bare α-Al2O3 (0001) substrate, surface Al atom (bonded to 3 O, and to F of the adsorbate; 0.2 Å above the adsorbate-free surface's top heavy atom) beside intact adsorbed CF3COOH, adsorbate coverage of 0.73 per nm²
functional: HSE06 ΔSCF on r2SCAN+rVV10 geometries
remark: its lab check passed, but had no case like this; its calibration, in a metal, may not carry over; at best metastable, as a reacted form is lower; a bond of the surface opens
Al 2p3/2 core ionization energy (relative to the vacuum level of the surface with no adsorbate, calibrated using one experimental peak): 78.93 eV

adsorbate-free Ru (0001) facet, Al atom (bonded to 3 C, and to 3 Ru of the surface) of intact adsorbed AlMe3, adsorbate coverage of 0.99 per nm²
functional: RPBE ΔSCF on r2SCAN+rVV10 geometries
remark: its lab check passed, but had no case like this; its calibration, in a metal, may not carry over; at best metastable, as a reacted form is lower
EB(Al 2p3/2) (EF = 0, calibrated to one experimental line): 72.63 eV

adsorbate-free Al (111) facet, surface Al atom (bonded to 6 Al, and to Cl of the adsorbate; 0.3 Å above the adsorbate-free surface's top heavy atom) beside intact adsorbed HfCl4, adsorbate coverage of 0.91 per nm²
functional: PBEsol ΔSCF on r2SCAN+rVV10 geometries
remark: its lab check passed, but had no case like this
EB(Al 2p3/2) (EF = 0, calibrated to one experimental line): 73.15 eV
Al 2p3/2 core-level shift with respect to the substrate line: 0.51 eV

bare NiAl(110), surface Al atom (bonded to 6 Ni and 3 Al, and to F of the adsorbate; 0.1 Å above the adsorbate-free surface's top heavy atom) beside reacted CF2 (split into CF (on Al and Ni) and F (on Al)), coverage 1.08 per nm²
functional: RPBE ΔSCF on r2SCAN+rVV10 geometries
remark: its lab check passed, but had no case like this; its calibration, in a metal, may not carry over; other products may be lower
EB(Al 2p3/2) (EF = 0, calibrated to one experimental line): 72.93 eV

clean RuAl(110) surface, surface Al atom (bonded to 6 Ru and 4 Al, and to Al of the adsorbate; 0.1 Å below the adsorbate-free surface's top heavy atom) beside intact adsorbed AlEt3, adsorbate coverage of 1.00 per nm²
functional: PBEsol ΔSCF on r2SCAN+rVV10 geometries
remark: its lab check passed, but had no case like this; its calibration, in a metal, may not carry over
EB(Al 2p3/2) (EF = 0, calibrated to one experimental line): 71.83 eV

(OH + H)/Si(100)-(2×1) (one pair per dimer, all OH on one side of the row), Al atom (bonded to 3 Cl, and to O of the surface) of intact adsorbed AlCl3, adsorbate coverage of 0.85 per nm²
functional: HSE06 ΔSCF on r2SCAN+rVV10 geometries
remark: its lab check passed, but had no case like this; its calibration, in a metal, may not carry over
Al 2p3/2 core ionization energy (relative to the vacuum level of the surface with no adsorbate, calibrated using one experimental peak): 79.64 eV

AlN(0001) with 75% NH2 and 25% NH3 on the top-layer Al sites, Al atom (bonded to 2 C and Cl, and to N of the surface) of intact adsorbed AlMe2Cl, adsorbate coverage of 1.00 per nm²
functional: PBEsol ΔSCF on r2SCAN+rVV10 geometries
remark: its lab check passed, but had no case like this; the slab has an unscreened polarization field; the slab's own field lowers the top's lines by roughly 0.55 eV against the substrate's; its calibration, in a metal, may not carry over
Al 2p3/2 core ionization energy (relative to the vacuum level of the surface with no adsorbate, calibrated using one experimental peak): 76.99 eV

trimethylsilylated α-cristobalite SiO2(101) (2.4 OSiMe3/nm², 2.4 OH/nm²), Al atom (bonded to 3 Cl, and to O of the surface) of intact adsorbed AlCl3, adsorbate coverage of 0.61 per nm²
functional: r2SCAN ΔSCF on r2SCAN+rVV10 geometries
remark: its lab check passed, but had no case like this; one of several forms of this termination; its calibration, in a metal, may not carry over
Al 2p3/2 core ionization energy (relative to the vacuum level of the surface with no adsorbate, calibrated using one experimental peak): 80.33 eV